Crystal & Symmetry & Case & Functional & Remark & Result \\
\hline
Pd & Fm-3m & interstitial P, under 1 bar of P2, if no compound forms & r2SCAN & not checked against measurements; run without spin, though r2SCAN would give the crystal moments; beyond the dilute limit, so only a formal value & log10 of the phosphorus solubility (atoms per host atom) at 100 °C 24.6; log10 of the phosphorus solubility (atoms per host atom) at 400 °C 11.4; log10 of the phosphorus solubility (atoms per host atom) at 800 °C 5.4 \\
Ti2N & P42/mnm & interstitial phosphorus atom, host N forced off its site and replaced there by P, exposed to 1 bar P2 gas, compound formation suppressed & r2SCAN & not checked against measurements; the lowest interstitial has a host atom off its site, which may take a high barrier to reach; in the undisturbed crystal it would dissolve less, bind to vacancies more strongly and perhaps move faster; beyond the dilute limit, so only a formal value & log10 of the phosphorus solubility (atoms per host atom) at 100 °C -0.3 \\
IrSi & Pnma & interstitial phosphorus atom, host Si forced off its site and replaced there by P, exposed to 1 bar PH3 + 1 bar H2, compound formation suppressed & RPBE on rescaled r2SCAN geometries & not checked against measurements; the lowest interstitial has a host atom off its site, which may take a high barrier to reach; in the undisturbed crystal it would dissolve less, bind to vacancies more strongly and perhaps move faster & log10 of the phosphorus solubility (atoms per host atom) at 100 °C -27.1; log10 of the phosphorus solubility (atoms per host atom) at 400 °C -14.6; log10 of the phosphorus solubility (atoms per host atom) at 800 °C -8.7 \\
Ti & P63/mmc & bound vacancy–phosphorus pair, vacancies in thermal equilibrium, PH3 and H2 partial pressures of 1 bar each, neglecting compound formation & PBEsol on rescaled r2SCAN geometries & not checked against measurements; beyond the dilute limit, so only a formal value & log10 of the phosphorus solubility (atoms per host atom) at 100 °C 30.2; log10 of the phosphorus solubility (atoms per host atom) at 400 °C 17.3; log10 of the phosphorus solubility (atoms per host atom) at 800 °C 11.5 \\
Al & Fm-3m & bound vacancy–phosphorus pair, vacancies in thermal equilibrium, PH3 and H2 partial pressures of 1 bar each, neglecting compound formation & r2SCAN+rVV10 on rescaled r2SCAN geometries & not checked against measurements & log10 of the phosphorus solubility (atoms per host atom) at 100 °C -3.2 \\